{"formula": "Hf₃SSe₃Te₂", "sg": "Cm", "case": "(100) plane strained biaxially by +1.6%", "xc": "PBEsol", "density of states within about 0.2 eV of the Fermi level [states/eV per atom]": 0.070}
{"formula": "AlCd₄Hf₅", "sg": "P4/mmm", "case": "+1.5% biaxial strain parallel to (001), zero out-of-plane strain", "xc": "vdW-DF2", "density of states within about 0.2 eV of the Fermi level [states/eV per atom]": 0.937}
{"formula": "CoMoNb", "sg": "P3m1", "xc": "r²SCAN", "density of states within about 0.2 eV of the Fermi level [states/eV per atom]": 0.890, "mean Fermi velocity [10⁵ m/s]": 3.698, "spin polarisation near the Fermi level [%]": -9.32, "largest spin moment on one atom [μB]": 1.660}
{"formula": "CrVB₂", "sg": "Amm2", "xc": "LDA", "density of states within about 0.2 eV of the Fermi level [states/eV per atom]": 0.562, "mean Fermi velocity [10⁵ m/s]": 3.458}
{"formula": "In₆CN₂", "sg": "C2/m", "case": "lattice parameters set to Sc₆CN₂ values", "xc": "HSE06", "density of states within about 0.2 eV of the Fermi level [states/eV per atom]": 0.196}
{"formula": "Bi₂Sc₂Rb₂Te", "sg": "I4/mmm", "case": "lattice parameters set to Rb₂Sc₂Bi₂Se values", "xc": "optPBE-vdW", "density of states within about 0.2 eV of the Fermi level [states/eV per atom]": 0.238}
{"formula": "platinum ditelluride (PtTe₂)", "sg": "P6₃mc", "xc": "rev-vdW-DF2", "density of states within about 0.2 eV of the Fermi level [states/eV per atom]": 0.373, "energy relative to the octahedral (1T) structure [meV/atom]": 23.10}
{"formula": "SnCuSb₂", "sg": "I4̄2d", "case": "pressure: 1.5 GPa", "xc": "HSE06", "density of states within about 0.2 eV of the Fermi level [states/eV per atom]": 0.450}
{"formula": "tin ditelluride (SnTe₂)", "sg": "I4/mcm", "case": "lattice parameters set to PbTe₂ values", "xc": "PBEsol", "density of states within about 0.2 eV of the Fermi level [states/eV per atom]": 0.215, "shear modulus (Hill average) [GPa]": 12.81, "Young's modulus (Hill average) [GPa]": 34.30, "elastic constant C11 [GPa]": 51.63, "elastic constant C12 [GPa]": 43.11, "elastic constant C13 [GPa]": 24.45}
{"formula": "TmCsO₂", "sg": "R3̄m", "case": "lattice parameters set to RbTmO₂ values", "xc": "OFR2", "density of states within about 0.2 eV of the Fermi level [states/eV per atom]": 1.665, "mean Fermi velocity [10⁵ m/s]": 0.352, "spin polarisation near the Fermi level [%]": -100, "largest spin moment on one atom [μB]": 1.798}
{"formula": "SnPt₆Ti", "sg": "P4/mmm", "xc": "optB88-vdW", "density of states within about 0.2 eV of the Fermi level [states/eV per atom]": 0.351}
{"formula": "GaFe₄", "sg": "I4/m", "xc": "r²SCAN", "density of states within about 0.2 eV of the Fermi level [states/eV per atom]": 0.638, "spin polarisation near the Fermi level [%]": -47.48, "largest spin moment on one atom [μB]": 2.581}
{"formula": "InCa₂", "sg": "Cmcm", "case": "pressure: 1.5 GPa", "xc": "r²SCAN+D3(BJ)", "remark": "doubtful", "density of states within about 0.2 eV of the Fermi level [states/eV per atom]": 0.652}
{"formula": "Al₃Cr₄Hf", "sg": "P4/mmm", "xc": "r²SCAN", "density of states within about 0.2 eV of the Fermi level [states/eV per atom]": 0.410, "spin polarisation near the Fermi level [%]": -64.72, "shear modulus (Hill average) [GPa]": 94.76, "Young's modulus (Hill average) [GPa]": 227.1, "elastic constant C11 [GPa]": 211.7, "elastic constant C12 [GPa]": 73.86}
{"formula": "TaBAsO", "sg": "P4/nmm", "xc": "SCAN", "density of states within about 0.2 eV of the Fermi level [states/eV per atom]": 0.451}
{"formula": "D03 AlCu₃", "case": "+0.5% uniaxial strain parallel to [111]", "xc": "PBEsol", "density of states within about 0.2 eV of the Fermi level [states/eV per atom]": 0.267, "mean Fermi velocity [10⁵ m/s]": 11.78, "energy relative to the unstrained cell [meV/atom]": 0.228, "uniaxial stress, positive in tension [GPa]": 1.348}